Calculated properties

Q: What does r2SCAN-L give for Sc on the Zr site in hexagonal Zr3TiWSi3 in No. 188 (1 in 12) (remark: doubtful: it includes the strain energy of another functional's geometry)?
A: The substitution energy is -0.03 eV.

Q: What does TM give for a neutral Li interstitial defect in rhombohedral NbSn2S6 in No. 148 (36-atom cell, from the pure elements) (remark: doubtful: it includes the strain energy of another functional's geometry)?
A: The formation energy is -2.43 eV.

Task: estimate the PBEsol result for MgRh6Si4 in P-6m2.
Answer: density of states within about 0.4 eV of the Fermi level 0.385 states/eV per atom

Q: What does r2SCAN give for monoclinic Mg2Au3AgHg3 in No. 8?
A: The volume is 19.1 Å³/atom.

Q: What does r2SCAN give for a neutral Te monovacancy in tetragonal SrAl2Te4 in No. 97 (28-atom cell)?
A: The mean outward shift of the defect site's first shell of neighbours is -0.267 Å and the largest shift of a host atom is 0.354 Å.

Q: What does PBEsol give for a (111)-oriented cubic Ni surface in No. 225 (12.0 Å film)?
A: The density of states within about 0.2 eV of the Fermi level is 1.774 states/eV per atom, the spin polarisation near the Fermi level is -80.89 % and the largest spin moment on one atom is 0.680 μB.

Q: What does PBEsol give for a neutral Au-on-Pd antisite in cubic YPdAuIn in No. 216 (32-atom cell, from the pure elements)?
A: The formation energy is 0.17 eV.

Q: What does PBEsol give for a (110)-oriented cubic CaHe2ZrF6 surface in No. 225 (9.0 Å film)?
A: The electron affinity is 3.35 eV.

Q: What does PBEsol give for a (110)-oriented cubic ScPdNiGa surface in No. 216 (8.7 Å film)?
A: The surface energy is 1.41 J/m2.

Task: estimate the r2SCAN result for the (11-20) surface of Sr2LaTe3 in P-3m1 (9.2 Å film).
Answer: mean distance to the nearest neighbour 3.212 Å, distance between the film's outermost nuclei 7.345 Å and shortest distance between two atoms 3.117 Å

Task: estimate the HSE06 result for the (010) surface of LaScC in Pmmn (9.2 Å film) (remark: doubtful: it includes the strain energy of another functional's geometry).
Answer: surface energy 0.91 J/m2

Task: estimate the HSE06 result for a two-dimensional (2D) nanosheet of Ta4WSe10.
Answer: density of states within about 0.4 eV of the Fermi level 0.285 states/eV per atom

Task: estimate the r2SCAN result for Hg on the Cd site (next to 3 S and 1 Se) in rhombohedral Cd6S4SeTe in No. 146 (1 in 12).
Answer: lattice constant a 7.394 Å, lattice constant c 20.90 Å, mean distance from the doped site to its 4 nearest neighbours 2.635 Å and change in volume per atom 0.245 %

Q: What does HSE06 give for a neutral Li-on-Nb antisite in trigonal LiBa3Nb2O9 in No. 164 (30-atom cell, from the pure elements) (remark: doubtful: it includes the strain energy of another functional's geometry)?
A: The formation energy is 15.28 eV.

Q: What does HSE06 give for a (110)-oriented orthorhombic Ag2SnTe3 surface in No. 36 (13.5 Å film)?
A: The calculated band gap is 1.21 eV.
As measured, bulk Ag2SnTe3 (phase not stated) has a band gap of 0.08 eV (electrical).

Q: What does r2SCAN give for O on the C site (site 1 of 3) in hexagonal ordered W0.8Mo0.2C in No. 187 (2.86% O)?
A: The lattice constant a is 2.911 Å, the lattice constant c is 14.17 Å, the mean distance from the doped site to its 6 nearest neighbours is 2.233 Å and the change in volume per atom is 0.018 %.

Task: estimate the rev-vdW-DF2 result for monoclinic MoVSe4 in No. 6.
Answer: density of states within about 0.2 eV of the Fermi level 0.635 states/eV per atom

Task: estimate the HSE06 result for cubic Pd4Al7Co in No. 227 (far pair).
Answer: density of states within about 0.4 eV of the Fermi level 0.289 states/eV per atom, spin polarisation near the Fermi level 5.29 %, net spin moment of the cell 4.043 μB and largest spin moment on one atom 2.094 μB

Task: estimate the MACE-MPA-0 (machine-learned potential) result for a neutral Ge monovacancy in orthorhombic Y4Pd3Ge in No. 25 (32-atom cell, from the pure elements).
Answer: formation energy 2.03 eV

Q: What does HSE06 give for the (111) surface of Sc2Ir6B in Fm-3m (9.2 Å film)?
A: The work function is 5.21 eV.

Task: estimate the r2SCAN result for monoclinic Ca2Sn2TeSeO12 in No. 5.
Answer: mean electron effective mass 0.48 m_e

Q: What does r2SCAN give for a (100)-oriented orthorhombic In3B2PAs4 surface in No. 44 (7.6 Å film)?
A: The density of states within about 0.2 eV of the Fermi level is 0.100 states/eV per atom.

Q: What does r2SCAN give for Si on the P site (site 1 of 4) in monoclinic Ga7N2P4As in No. 8 (1 in 12)?
A: The lattice constant a is 6.399 Å, the lattice constant b is 3.697 Å, the lattice constant c is 21.43 Å, the mean distance from the doped site to its 4 nearest neighbours is 2.330 Å and the change in volume per atom is 0.231 %.

Q: What does optB88-vdW give for P substituting for Se (site 2 of 2) in Y4InSe3 in I4/mmm (1 in 15)?
A: The density of states within about 0.4 eV of the Fermi level is 0.316 states/eV per atom.

Q: What does MS1 give for a (100)-oriented slab of MgLaY (about 8 Å thick, with In for the outermost Mg)?
A: The work function is 3.28 eV.

Q: What does HISS give for a (010)-oriented monoclinic Ba2CN2I2 surface in No. 12 (4.7 Å film) (remark: doubtful: it includes the strain energy of another functional's geometry)?
A: The surface energy is 0.22 J/m2.

Q: What does r2SCAN give for the (010) surface of Ga2Al3As5 in Cm (4.0 Å film)?
A: The surface energy is 0.64 J/m2.

Q: What does LDA+SOC give for the (001) surface of Np in Pnma (5.9 Å film)?
A: The work function is 3.19 eV.

Task: estimate the MACE-MPA-0 (machine-learned potential) result for Tl substituting for Al (7-fold site) in SrZn2Al5 in Immm (1 in 20).
Answer: substitution energy 0.59 eV

Task: estimate the LDA result for a two-dimensional (2D) nanosheet of monoclinic HfZr2Se3Te3 in No. 8 (1 layer) (remark: doubtful: it includes the strain energy of another functional's geometry).
Answer: formation energy -1.05 eV/atom

Task: estimate the r2SCAN result for Ge substituting for P in In4NP2As in Pmm2 (1 in 8).
Answer: density of states within about 0.4 eV of the Fermi level 0.168 states/eV per atom

Q: What does HSE06 give for monoclinic Zr3V2C5 in No. 12?
A: The density of states within about 0.4 eV of the Fermi level is 0.281 states/eV per atom.